Simulation summary

F-terminated amorphous HfO2 (6.7 F nm⁻²), Si atom (bonded to 3 C and Cl) of intact adsorbed SiMe3Cl, surface coverage 0.84 nm⁻² | r2SCAN+rVV10 (remark: one small patch, and a learned potential made the glass; the surface is metastable, as it has a lower form) | minimum bond distance r_min(Si–C): 1.84 angstrom | largest bond length d(Si–C): 1.86 angstrom | interatomic distance between bonded Si and Cl atoms: 2.14 angstrom | height h above the top non-H atom of the adsorbate-free slab: 0.2 angstrom